First-principles data

1. C-type Y2O3, substitutional calcium impurity at the yttrium site next to an oxygen vacancy, charge q = -1, host site Y (CN 6, d(Y–O) = 2.28 Å): r2SCAN (remark: leaves out electrons in basins with no nucleus) ⟨q_Bader⟩ over 2 O atoms at 2.4 Å from the defect centre -1.48 e, Bader charge on a single Y atom at 2.8 Å from the defect centre, the lower of 2 distinct values there 1.79 e, Bader charge on a single Y atom at 2.8 Å from the defect centre, the higher of 2 distinct values there 2.04 e, ⟨q_Bader⟩ over 2 O atoms at 2.8 Å from the defect centre -1.47 e, Bader charge of one Y atom 3.1 Å from the defect center 1.87 e, ⟨q_Bader⟩ over 2 O atoms at 3.5 Å from the defect centre -1.47 e
2. m-HfO2, substitutional indium impurity at the hafnium site next to a substitutional sulfur impurity at the oxygen site, O site (4 × Hf, 2.14–2.25 Å), q = +3: r2SCAN Bader charge of one O atom 4.7 Å from the defect center -1.28 e, Bader charge of one Hf atom 4.9 Å from the defect center 2.67 e, Bader charge of one O atom 5.7 Å from the defect center -1.33 e
3. rhombohedral LaAlO3 (space group R-3c), N on O's site next to N on O's site, charge 0: r2SCAN ⟨q_Bader⟩ over 2 O atoms at 3.2 Å from the defect centre -1.56 e, Bader charge of one La atom 3.4 Å from the defect center 2.13 e, ⟨q_Bader⟩ over 2 O atoms at 3.4 Å from the defect centre -1.56 e, Bader charge of one O atom 3.7 Å from the defect center -1.55 e, Bader charge of one O atom 3.9 Å from the defect center -1.55 e, Bader charge of one La atom 4.6 Å from the defect center 2.14 e
4. hydroxyl-terminated beta-Ga2O3 (010) surface carrying 5.8 OH/nm² at terminal sites and 5.8 OH/nm² at bridging sites, O atom (in C5H7O2; bonded to C, and to Ga of the surface; accepting an H bond from O) of reacted acetylacetone (enol) (split into C5H7O2 (on Ga) and H (on O)), coverage 0.73 × 10¹⁴ cm⁻²: r²SCAN on r²SCAN+rVV10 geometries (remark: other products may be lower) ground-state Bader charge of O -1.25 e, Bader atomic charge q(O) in the core-hole final state, hole charge counted -0.75 e, adsorbate's uptake of Bader electrons in response to core ionisation (overstates the charge transfer) 0.17
5. zircon-type HfSiO4, substitutional nitrogen impurity at the oxygen site next to a substitutional phosphorus impurity at the silicon site, charge state -2: r2SCAN ⟨q_Bader⟩ over 2 O atoms at 1.9 Å from the defect centre -1.44 e, Bader charge of one O atom 2.3 Å from the defect center -1.20 e, Bader charge of one Hf atom 2.7 Å from the defect center 2.69 e, Bader charge of one Si atom 2.9 Å from the defect center 3.12 e, Bader charge of one Hf atom 2.9 Å from the defect center 2.66 e, ⟨q_Bader⟩ over 2 O atoms at 3.1 Å from the defect centre -1.46 e
6. ordered Hf0.5Zr0.5O2 (space group Pc, monoclinic), substitutional carbon impurity at the oxygen site next to a substitutional yttrium impurity at the hafnium site, polar orthorhombic, layer-by-layer Hf/Zr ordering on (001), defect charge -1, O site (nearest neighbors: 2 Hf at 2.12–2.24 Å, 2 Zr at 2.15–2.26 Å): r2SCAN Bader charge of one O atom 3.4 Å from the defect center -1.33 e, Bader charge of one O atom 3.6 Å from the defect center -1.33 e, Bader charge of one Zr atom 5.0 Å from the defect center 2.66 e
7. clean (111) surface of Cu2O, O atom (in CH3O3S; bonded to S; one of 2 alike) of reacted MeSO3H (split into CH3O3S (on Cu) and H (on O)), coverage 0.81 × 10¹⁴ cm⁻²: r²SCAN on r²SCAN+rVV10 geometries (remark: another termination may be more stable; the surface is metastable, as it has a lower form; includes a rearrangement of the slab; other products may be lower) ground-state Bader charge of O -1.35 e, Bader atomic charge q(O) in the core-hole final state, hole charge counted -0.77 e, adsorbate's uptake of Bader electrons in response to core ionisation (overstates the charge transfer) 0.16, spread of initial-state O 1s binding-energy shifts over like sites (maximum minus minimum) 0.16 eV
8. (0001) face of hexagonal-phase La2O3 after hydroxylation, with OH at an areal density of 10.0 nm⁻², surface O atom (bonded to H and La, and to Al of the adsorbate; 0.2 Å above the adsorbate-free surface's top heavy atom) beside the adsorbed product of the step O-H* + O-AlMe2* → (O)2AlMe* + CH4 (earlier: AlMe3 monomer binds at O-H and loses Me as CH4), coverage 0.83 × 10¹⁴ cm⁻²: r²SCAN on r²SCAN+rVV10 geometries (remark: one of several forms of this termination; the surface is metastable, as it has a lower form; the product may have lower forms) ground-state Bader charge of O -1.46 e
9. adsorbate-free Ge(100) with buckled Ge-Ge dimers in a p(2×2) arrangement, O atom (in CO; bonded to C) of reacted W(CO)6 (split into C5O5W (on Ge) and CO (on Ge)), coverage 0.78 × 10¹⁴ cm⁻²: r²SCAN on r²SCAN+rVV10 geometries (remark: other products may be lower; less sure, as electrons probably drifted into a level that the hole pulls down) Bader atomic charge q(O) in the core-hole final state, hole charge counted -0.70 e, adsorbate's uptake of Bader electrons in response to core ionisation (overstates the charge transfer) 0.72
10. (101) face of alpha-cristobalite SiO2 carrying 4.9 hydroxyls per square nanometre as single silanols, surface O atom (bonded to H and Si, and to Fe of the adsorbate; level with the adsorbate-free surface's top heavy atom) beside the adsorbed product of the step O-Fe(C5H5)* + HCOOH → O-Fe(O2CH)* + CpH (earlier: FeCp2 binds at O-H and loses Cp as CpH), coverage 0.61 × 10¹⁴ cm⁻²: r²SCAN on r²SCAN+rVV10 geometries (remark: the product may have lower forms; less sure, as electrons probably drifted into a level that the hole pulls down) Bader atomic charge q(O) in the core-hole final state, hole charge counted -0.89 e
11. hydroxyl-covered wurtzite-type ZnO(0001) bearing 5.6 bridge-bonded OH groups per square nanometer, surface O atom (bonded to 3 Zn, and to In of the adsorbate; 0.1 Å below the adsorbate-free surface's top heavy atom) beside the adsorbed product of the step O-H* + InEt3 → O-InEt2* + C2H6, coverage 0.92 × 10¹⁴ cm⁻²: r²SCAN on r²SCAN+rVV10 geometries (remark: the slab has an unscreened polarization field; the product may have lower forms) ground-state Bader charge of O -1.27 e, Bader atomic charge q(O) in the core-hole final state, hole charge counted -0.81 e
12. β-Si3N4(0001) termination carrying 6.0 OH + 6.0 NH per nm², surface O atom (bonded to Si, and to B of the adsorbate; accepting 2 H bonds from N; 0.1 Å below the adsorbate-free surface's top heavy atom) beside intact adsorbed BCl3, coverage 0.67 × 10¹⁴ cm⁻²: r²SCAN on r²SCAN+rVV10 geometries (remark: the surface is metastable, as it has a lower form; a bond of the surface opens) ground-state Bader charge of O -1.63 e, Bader atomic charge q(O) in the core-hole final state, hole charge counted -0.95 e